Calculated properties

r2SCAN with HSE06 band edges predicts that CoSi2 on CdTe(110) (remark: this method failed a lab check: a barrier's change between two contacts on one III–V crystal; this method failed a lab check: a barrier's change between two nitrides or other such compounds on Si or Ge) has an electron barrier of 0.224 eV and a hole barrier of 1.02 eV. r2SCAN+rVV10 with HSE06 band edges gives VNi$_3$(112) [I4/mmm]/Y$_2$GeO$_5$(20$\bar{1}$) [C2/c] (remark: this method failed a lab check: a barrier's change between two metals on one substrate) an electron barrier of 2.22 eV and a hole barrier of 3.64 eV.